DFT results

[HSE06 on r2SCAN geometries] α-Ga2O3 (R-3c) with Mo on 6.25% of the Ga sites (2.6×10²¹ cm⁻³), periodic array of neutral dopants, at the undoped r2SCAN lattice, no spin-orbit coupling (remark: not checked against measurements): majority-channel Mo d-level centroid in the conduction band, E − E_VBM = 8.27 eV, bottom of the majority-spin Mo d level in the conduction band, above the valence band edge = 8.07 eV, top of the molybdenum d level, majority spin, in the conduction band, above the valence band edge = 8.46 eV, percent occupancy of the majority-spin Mo d resonant level in the conduction band = 0.0 %, percentage of the majority-spin Mo d level in the conduction band residing on Mo = 39 %
[TASK on r2SCAN geometries] MgZnO2 (Pmc21) with Mo replacing 6.25% of the Zn atoms, i.e. 1.3×10²¹ Mo atoms per cm³, ordered alloy, periodic array of neutral dopants, at the undoped r2SCAN lattice, site symmetry 1, no spin-orbit coupling (remark: not checked against measurements; another form is close in energy, and other methods may prefer it): majority-channel Mo d-level centroid in the conduction band, E − E_VBM = 4.54 eV, bottom of the majority-spin Mo d level in the conduction band, above the valence band edge = 4.40 eV, top of the molybdenum d level, majority spin, in the conduction band, above the valence band edge = 4.67 eV, percent occupancy of the majority-spin Mo d resonant level in the conduction band = 0.0 %, percentage of the majority-spin Mo d level in the conduction band residing on Mo = 61 %